Computed values

Mo impurity at the bcc W Σ5 (310)[001] symmetric tilt GB, W-site substitution, solute areal density 1.26 nm⁻²; PBEsol + Landauer transport (remark: the same calculation in r2SCAN missed its lab check on pure metals' clean boundaries; may not be converged); specific resistance added to the clean boundary's -0.010 fΩ m²; specific resistance 1.01 fΩ m²; mean electron reflection probability 49.1 %; Landauer conductance per area 0.4843 ×10¹⁵ S/m²
Ru at the Σ9 (114)[1-10] symmetric tilt grain boundary in fcc Ir, substituting for Ir, 3.19 solute atoms per nm²; PBEsol + Landauer transport (remark: the same calculation in r2SCAN missed its lab check on pure metals' clean boundaries; a lower structure may exist; the solute hardly binds there; the solute's site lies off the boundary plane; may not be converged); specific resistance added to the clean boundary's 0.012 fΩ m²; specific resistance 0.555 fΩ m²; mean electron reflection probability 53.4 %; Landauer conductance per area 0.9623 ×10¹⁵ S/m²
B in fcc Cu (at the Σ3 (112)[1-10] STGB), interstitial solute, areal density 3.19 nm⁻²; r2SCAN + Landauer transport (remark: this method missed its lab check on pure metals' clean boundaries; the solute changed the boundary's structure; may not be converged); specific resistance added to the clean boundary's 0.151 fΩ m²; specific resistance 0.256 fΩ m²; mean electron reflection probability 22.4 %; Landauer conductance per area 0.8745 ×10¹⁵ S/m²